Computed values

Calculations on InGa2Te3 (C2/m) with derived from AMSET without the carriers' screening of phonons (r2SCAN's bands fitted to HSE06's, with spin-orbit coupling), and from the phonons' Boltzmann equation (r2SCAN+rVV10) yield an n-type zT_max at 900 K with κ<sub>lat</sub> extrapolated from 300 K of 0.8116.
Calculations on Mg4Se3S (R3m) with derived from AMSET without the carriers' screening of phonons (r2SCAN's bands fitted to HSE06's, with spin-orbit coupling), and from the phonons' Boltzmann equation (r2SCAN) yield an n-type zT_max at 900 K with κ<sub>lat</sub> extrapolated from 300 K of 0.068.